Crystal & Symmetry & System & Functional & Remark & Result \\
\hline
Cd$_2$Zn$_3$Se$_3$Te$_2$ & R3m & +0.5% equibiaxial strain in (11-20) & PET-OMat-S (machine-learned potential) & without LO-TO splitting & top zone-centre optical mode 215 cm-1 \\
CdTlAsSe & R3m & - & HSE & - & calculated energy gap 0.00 eV \\
intermetallic TaRu$_2$Cu & I-4m2 & lattice parameters set to TaRu$_2$Pt values & r2SCAN+rVV10 & - & total magnetic moment per atom 0.37 Bohr magnetons per atom \\
nickel cadmium zinc oxide NiCd$_2$Zn$_3$O$_6$ & R3 & - & r²SCAN & - & total magnetic moment per atom 0.17 Bohr magnetons per atom \\
LaAuSO$_2$ & P2$_1$ & -3.6% biaxial strain parallel to (001), zero out-of-plane strain & SCAN & - & calculated energy gap 1.57 eV \\
strontium indium phosphide SrIn$_2$P$_2$ & P6$_3$/mmc & - & evGW@r2SCAN & - & calculated energy gap 1.07 eV \\
niobium tungsten titanium carbide NbW$_3$Ti$_2$C$_3$ & P3m1 & - & r2SCAN-L & doubtful: it includes the strain energy of another functional's geometry & ΔH$_f$ -0.41 eV per atom \\
Sr$_2$PCl & R-3m & - & GGA-PBEsol & - & calculated density 3.454 g/cm³; avg. NN distance r$_{NN}$ 3.020 angstrom; a 4.374 angstrom; lattice parameter c 21.03 angstrom; mean bond length between the Sr site and its 6 nearest neighbours 3.079 angstrom \\
LaRuSi3 & I4mm & - & r²SCAN & without LO-TO splitting & top zone-centre optical mode 376 cm-1 \\
intermetallic Sc$_2$Ru$_3$Ga & Cmmm & lattice parameters set to Sc$_2$Ru$_3$Sn values & r²SCAN & - & avg. NN distance r$_{NN}$ 2.713 angstrom; mean bond length between the Ga site and its 8 nearest neighbours 2.726 angstrom \\
beryllium zinc sulfide BeZn$_5$S$_6$ & P3m1 & - & r²SCAN & - & conduction-band effective mass 0.22 m_e \\
KNa2Sb & Fm-3m & +0.8% biaxial strain in the (001) plane & PET-MAD-S 1.6 (machine-learned potential) & - & atomic volume 28.7 Å^3/atom \\